DFT results

formula & symmetry & measured & theory & result \\
\hline
MgO & F-43m & MgO (Fm-3m): band gap = 7.6 eV, density = 3.5 g/cm³ (pore-free) & HSE & theoretical smallest direct gap 5.27 eV; density 2.82 g/cm³; signed distance to the hull of all other phases (positive above) 132 meV per atom \\
cubic Hf3N4 & I-43d & band gap = 1.8 eV (cubic (c-Hf3N4)) & r2SCAN+rVV10 & theoretical smallest direct gap 1.34 eV \\
Zn2GeSiAs4 & I-4 & - & HSE & theoretical smallest direct gap 1.47 eV; bandgap calculated with spin–orbit coupling (SOC) 1.34 eV; density 4.97 g/cm³; signed distance to the hull of all other phases (positive above) 0 meV per atom \\
magnesium gallate & P4$_{1}$22 & - & HSE & theoretical smallest direct gap 4.90 eV; bandgap calculated with spin–orbit coupling (SOC) 4.76 eV \\
Sb$_{3}$AsS$_{6}$ & Pmc2$_{1}$ & - & HSE06+D3 & theoretical smallest direct gap 1.39 eV; bandgap calculated with spin–orbit coupling (SOC) 1.35 eV; density 4.72 g/cm³; signed distance to the hull of all other phases (positive above) 17 meV per atom \\
ordered Mg$_{0.5}$Cd$_{0.5}$S & P$\bar{4}$m2 & - & HSE & theoretical smallest direct gap 3.15 eV; density 3.47 g/cm³; signed distance to the hull of all other phases (positive above) 13 meV per atom \\
Ag$_{2}$MgGeSe$_{4}$ & I$\bar{4}$ & - & HSE & theoretical smallest direct gap 1.60 eV; density 5.01 g/cm³; signed distance to the hull of all other phases (positive above) -5 meV per atom \\
Zn$_{2}$TaN$_{3}$ & Cmc2$_{1}$ & - & HSE & theoretical smallest direct gap 3.55 eV \\